Simulation summary

PBEsol predicts that C54-titanium disilicide (+1.5% axial strain along [010] at fixed cross-section) has a density of states within about 0.2 eV of the Fermi level of 0.368 states/eV per atom, a Drude plasma energy (mean over directions) of 5.134 eV, a resistivity times mean free path, ρλ (mean over directions) of 12.13 10⁻¹⁶ Ω m², an energy relative to the unstrained cell of 3.149 meV/atom and a uniaxial stress, positive in tension of 4.726 GPa. As measured, unstrained TiSi2 (Fddd) has a plasma energy of 4.2 eV (optical).

PBE predicts that galena (lead sulfide) (+1.2% (001) biaxial strain) has an energy relative to the unstrained cell of 3.103 meV/atom and a mean in-plane stress, positive in tension of 1.519 GPa.